Calculated properties

formula; symmetry; case; method; remark; result
θ-Al2O3; -; pair made of a substitutional Hf impurity at the Al site and an interstitial H atom (Hf_Al–H_i), charge -2, Cs symmetry, local vibrational mode: the 3rd highest of 3; PBEsol at r²SCAN's lattice; -; harmonic vibrational frequency (100-site supercell, single k-point) 1230 cm-1
As vacancy near the Al2O3/In-terminated InAs(001) interface; -; 2.0 Å into the InAs from interface 1, the upper cation-terminated (001) face of InAs against Al2O3, at a site bonded to 4 In, Fermi level at the VBM of InAs, against grey As; HSE; "one site in one model; includes a wider rearrangement of the stack; the defect moves or rebonds away from this site; not converged with the cell's size; not checked against measurements"; "formation energy (q = +3) 0.34 eV; formation energy (q = +2) 0.73 eV"
the gas-phase protolysis Ti(CH3O)F3 + CH3OH → Ti(CH3O)2F2 + HF; -; -; PBE0-D3(BJ)//ωB97X-D3(BJ); the same calculation in ωB97M-V missed its lab check on transition metals' reaction enthalpies; enthalpy of reaction at 298 K 29.6 kJ mol⁻¹
SiCl3–H bond-breaking step SiHCl3* → SiCl3* + H* on Si-terminated t-WSi2(112) with 9.6 CO nm⁻² preadsorbed; -; simulation cell of 1.24 nm² in the surface plane; harmonic transition-state theory on rev-vdW-DF2; "this method missed its lab check on clean surfaces' barriers; the layer has a lower arrangement that the search missed; the barrier may be far too high, as the path may not begin at the reactant's lowest pose; the saddle has no imaginary mode on a rigid slab; a structure isn't fully relaxed; the surface itself rearranges; counts from the reactant's rearranged layer; the top may be too high, as its layer is in a higher form than the reactant's; the search may have missed a lower arrangement of the layer; may include a further rebuilding of the surface; the layer is metastable; the saddle is mainly another motion than the bond's breaking; may be too fast, as any rise to the separated fragments isn't counted"; log10(sr) at 300 °C, with sr the reactive sticking coefficient without blocking by the layer -14.1
monoclinic (P21/c) Hf0.5Zr0.5O2 with Ga on 12.5% of the cation sites and compensating vacancies on 3.12% of the O sites; -; clamped to the polar phase's (111) plane at 0% biaxial strain, in its own lowest orientation, one quasi-random Hf14Zr14Ga4O62 cell; HSE06 on r²SCAN+rVV10 geometries; "not checked against measurements; the monoclinic phase is strongly distorted"; "highest occupied level relative to that of the polar Pca2_1 film, aligned at the anions 0.04 eV; ΔE_CBM vs polar Pca21 film (anion alignment) -0.08 eV"
amorphous In-Ga mixed oxide with a molar In-to-Ga ratio of 2:1; -; "O atom (bonded to 2 In and 2 Ga; 3.94 Å from the defect) at interstitial H (charge +1; as a hydroxyl; nearest metals In at 2.3 Å, Ga at 2.4 Å, Ga at 2.7 Å, In at 3.0 Å and In at 3.2 Å)"; r²SCAN; "such values missed their lab check; a learned potential made the glass"; "C_Q(¹⁷O) 4.54 MHz; EFG asymmetry parameter η 0.84"
amorphous mixed oxide of indium, gallium and zinc in the atomic proportions 1:3:2; -; "O atom (bonded to 2 Ga; 3.43 Å from the defect) at an O vacancy (charge 0; the missing O was bonded to 2 In and 1 Ga; nearest metals In at 1.3 Å, In at 1.8 Å, Ga at 2.9 Å, Zn at 3.3 Å and Zn at 3.5 Å)"; r²SCAN; "not checked against measurements; a learned potential made the glass; with the core hole its sign may differ"; "O 1s BE shift (initial state only) vs. mean O BE of the defect-free film -0.34 eV; initial-state O 1s core-level shift (CLS) from the same atom's binding energy in the pristine structure 0.02 eV"
Ge4SeS3; P-1; substitutional Pt impurity at the Ge site (PtGe), ordered alloy, Wyckoff 2i, site coordination 2 S + 1 Se, d_avg = 2.48 Å; DD-RSH-CAM; a further charge may be stable; q_min (lowest stable charge state) -2 e
dissociation of adsorbed Si2Cl6 into adsorbed SiCl2SiCl3 and Cl on CH2CHCH2-precovered Ni/Si-terminated NiSi(111) (1.7 CH2CHCH2/nm²); -; simulation cell of 1.16 nm² in the surface plane; rev-vdW-DF2; this method missed its lab check on clean surfaces' barriers; "intrinsic activation energy of the surface step, from the adsorbed reactant 0.66 eV; Ea,app (from the gas-phase reactant) 0.04 eV; TS energy shift, covered minus clean surface, gas-referenced 0.16 eV"
single interstitial Ca atom in a-TiO2; -; electron chemical potential at midgap; r²SCAN; "not checked against measurements; a learned potential made the glass"; thermodynamically stable charge state 2 e
4H-SiC; -; pair made of a Si antisite on the C site and a substitutional Ti impurity at the Si site (SiC–TiSi), 4H polytype, charge -1, spin 1/2, on the quasi-cubic site of C and the quasi-cubic site of Si, about Cs symmetry, nucleus: Si with 4 C at 1.83 to 1.95 Å and 1 Ti at 2.64 Å, 2.64 Å from the atom with the most spin, mean of 2 alike; r²SCAN on HSE06 geometries; a mean over unlike nuclei or directions; net unpaired spin inside the atomic Voronoi polyhedron 0.035 electrons
hydroxylated α-cristobalite SiO2(101) with 4.9 single silanols per nm²; -; "reaction O-VOCl2* + H2O → O-VCl2(OH)2* (addition across a double bond; following O-H* + VOCl3 → O-VOCl2* + HCl; the grafted V is bonded to one O of the surface), 1.63 nm² slab cell"; HSE06-D3(BJ)//r²SCAN+rVV10; not checked against measurements; "activation energy from the adsorbed state 1.29 eV; transition state energy with respect to the isolated reactants 0.56 eV; reverse barrier 0.05 eV"
amorphous In-Ga mixed oxide with a molar In-to-Ga ratio of 1:1; -; "O atom (bonded to 3 In and 1 Ga; 3.58 Å from the defect) at interstitial H (charge -1; as H on metal; nearest metals Ga at 1.5 Å, In at 2.0 Å, In at 2.8 Å, Ga at 3.1 Å and In at 3.5 Å)"; r²SCAN; "such values missed their lab check; a learned potential made the glass; usually not the lowest form at this charge"; "C_Q(¹⁷O) 1.83 MHz; EFG asymmetry parameter η 0.68"
O interstitial in 1:1:2 (In:Ga:Zn) amorphous In-Ga-Zn oxide; -; where, in charge state 0, a peroxide bond joins an O lying 1.97 and 2.05 Å from two Ga atoms to an O lying 1.92 Å from Ga and 1.95 Å from Zn; r²SCAN; "a learned potential made the glass; not checked against measurements, and a related check on crystals missed; a single hole may be bound too weakly; one site in one model; includes a lasting rearrangement of the glass; a lower form of another sort isn't counted"; effective electron correlation energy (U) -0.69 eV
(0001) facet of LaF3; -; ligand transfer F* + Zn(C2H5)2 → C2H5* + ZnF(C2H5), which hands C2H5 to a top La atom (originally bonded to 9 F), lateral cell area of 1.33 nm²; HSE06-D3(BJ)//r²SCAN+rVV10; not checked against measurements; "adsorption energy before reaction (negative if bound) -0.84 eV; ΔE_rxn (separated reactants → separated products) 1.71 eV; E(adsorbed products) − E(separated reactants) 0.68 eV; desorption energy of the product molecule 1.03 eV"
Si(110) surface with each topmost Si atom bonded to one H atom; -; "etch step (*Si)(*SiH)Si(OH)2 + H2O(g) + H2O(g) → (*Si)Si(OH)3 + *SiH2 + H2O(g) (H2O breaking the Si-Si chain bond, with a second H2O as the proton's relay; once the site has reacted with 1 H2O), periodic slab with a lateral area of 1.25 nm²"; HSE06-D3(BJ)//r²SCAN+rVV10; r2SCAN+rVV10 missed its lab check on barriers; "activation energy from the adsorbed state 1.96 eV; barrier height relative to the separated reactants 1.00 eV; reverse barrier height measured from the adsorbed product state 1.35 eV"